HSE06 ΔSCF on r²SCAN geometries gives an In atom (with a share of the trapped electrons; neighbours O at 2.11, 2.15 and 2.17 Å; nearest metal Ga at 2.61 Å; 3.44 Å from the defect) at an O vacancy holding one H (charge -1; as H on metal; the missing O was bonded to 2 Ga and 1 Zn; nearest metals Ga at 1.7 Å, Ga at 1.8 Å, Zn at 3.1 Å, Zn at 3.3 Å and In at 3.4 Å) in low-density a-InGaZnO4 model with ρ = 5.24 g·cm⁻³ (remark: not checked against measurements; a learned potential made the glass; metals trap two of the electrons, and in HSE06 such forms are almost never as stable as charge +1; without the cell's charged background, about 0.2 eV higher per unit of positive charge) an In 3d XPS binding energy shift vs. the mean over In atoms in the defect-free film of -0.07 eV.

transition-state theory on optB88-vdW//r²SCAN+rVV10 gives the reaction O-H* + Ru(EtCp)2 → O-Ru(EtCp)* + EtCpH (Ru(EtCp)2 = bis(ethylcyclopentadienyl)ruthenium) at a full inhibitor layer of butyl(dimethylamino)dimethylsilane (bound by SiMe2(nBu)(NMe2) + H* → SiC6H15* + C2H7N; 2.1 per nm²) on amorphous SiO2 surface with an OH density of 4.1 nm⁻² (1.45 nm² cell, gas at 10 Pa) (remark: not checked against measurements; one patch of a glass that a learned potential made; the separated products may be too high; the slab has a lower form; with estimated vibrations) an activation energy from the local Arrhenius slope for gaseous product desorption at 250 °C of 0.91 eV and a log10 k in s⁻¹ for the product desorption step at 250 °C of 9.0.